Simulation summary

Ge–Ge oxidation by H<sub>2</sub>O<sub>2</sub>(aq) in the GeH<sub>2</sub>(GeH<sub>3</sub>)-GeH<sub>3</sub> cluster model of Ge, 3 further explicit waters, etchant at 1 mol/L, one-step oxidation / B3LYP-D4/C-PCM (remark: this method missed its lab check; ωB97M-V's barriers for Ge and SiGe are far above those from measured etch rates) / Gibbs energy rise at 25 °C (between the two points that set ωB97M-V's barrier): 168.5 kJ/mol
aqueous cleavage of the Ge-O bond of Ge(GeH3)(OH)2-OGeH3 (a cluster model of germanium's native oxide) by acid hydrolysis with H3O⁺, 3 further explicit waters, etchant at 1 mol/L, associative path / B3LYP-D4/C-PCM (remark: this method missed its lab check; probably too high, as the hydronium must stay beside the bond) / Gibbs energy rise at 25 °C (between the two points that set ωB97M-V's barrier): 39.0 kJ/mol